Computed values

rigid-ion Morse (force field) gives ZnSnO3 in R3c (-3.6% biaxial strain in the (0001) plane, other dimensions held) an energy relative to the unstrained cell of 41.84 meV/atom and a mean in-plane stress, positive in tension of -18.43 GPa.
HSEsol predicts that monoclinic Sn2Ge2SeSTe2 in Pm, No. 6 ((001)-plane biaxial strain: +3%) (remark: doubtful: the step to a band edge, which was taken from another method's bands, may not hold here) has a calculated band gap of 0.66 eV.
mBJ predicts that orthorhombic HfGe2SiO8 in Pmmm, No. 47 (fixed HfSn2SiO8 cell) has an electron effective mass of 0.29 electron masses.
PET-OMat-S (machine-learned potential) gives trigonal Cd2STe in P3m1, No. 156 ((0001)-plane biaxial strain: +2%) an energy relative to the unstrained cell of 5.335 meV/atom and a mean in-plane stress, positive in tension of 1.355 GPa.
DFT-PBE gives trigonal Ga2AlP3 in P-3m1, No. 164 a calculated band gap of 0.00 eV.
GFN1-xTB (tight binding) predicts that GeSi9 in R3m has a hole mass (harmonic mean over directions) of 0.289 m_e.
DFT-PBEsol gives tetragonal TiNi15Al4 in P4/mmm, No. 123 ((110)-plane biaxial strain: +0.75%) a volume of 11.1 Å³ per atom.
vdW-DF predicts that cubic Ta4GeC3 in P-43m, No. 215 (+1.5% uniaxial strain parallel to [001]) has a lowest optical phonon at the zone centre (negative if imaginary) of 93.88 cm⁻¹.
GFN1-xTB (tight binding) predicts that monoclinic Ge2Si5C5 in Cm, No. 8 (+1.12% shear deformation between [010] and [100]) has a density of states within about 0.4 eV of the Fermi level of 0.168 states/eV per atom.
WC gives orthorhombic AsBiO4 in Cmcm, No. 63 an electron effective mass of 0.49 electron masses.
RPBE predicts that trigonal Ga3Al3P5As in P3m1, No. 156 ((0001)-plane biaxial strain: +1%) has a calculated smallest direct gap of 1.235 eV.
DFT-PBEsol predicts that orthorhombic TaNbP2 in Pmm2, No. 25 ((010)-plane biaxial strain: -0.5%) has a density of states within about 0.2 eV of the Fermi level of 0.108 states/eV per atom, an energy relative to the unstrained cell of 0.892 meV/atom and a mean in-plane stress, positive in tension of -1.670 GPa.
Measurements on unstrained SiC (phase not stated) find an electron mass of 0.6 m_e. DFT-PBE predicts that 19H-silicon carbide ((0001)-plane biaxial strain: -1.2%) has an electron effective mass of 0.40 electron masses.
PET-OMat-S (machine-learned potential) predicts that Pt4Au3 in R3m (remark: without LO-TO splitting) has a highest zone-center phonon of 172 cm⁻¹.
DFT (LDA) predicts that Al3RhN in Pm-3m has a density of 5.560 g/cm³, a mean distance to the nearest neighbour of 2.109 Å, a lattice constant a of 3.895 Å and a mean distance from the Al site to its 2 nearest neighbours of 1.948 Å.
PBEsol+SOC predicts that tetragonal YTi2S4I in P4/mmm, No. 123 (remark: doubtful: it includes the strain energy of another functional's geometry) has a formation energy of -1.37 eV per atom.